Simulation summary

- CoPtAl$_{2}$ [P4/mmm]: r²SCAN+SOC (remark: doubtful: the cell and its end members may not have kept one structure) energy of mixing from CoAl and PtAl in the Pm-3m structure 6.157 meV/atom